Computed values

- vacancy on the Si site near the SiO2-on-4H-SiC(11-20) interface, 4H-SiC side of interface 2, 0.7 Å deep, C_3O_1 site: r2SCAN meta-GGA (remark: one site in one model; a metastable level in HSE06; the defect moves or rebonds away from this site; includes a wider rearrangement of the stack; its rebonding leaves an atom further out short of a bond; a broken-symmetry spin state; the same calculation in HSE06 missed its lab check) E_t − E_v (+1/0), 4H-SiC 2.21 eV, E_t − E_v (0/-1), 4H-SiC 1.28 eV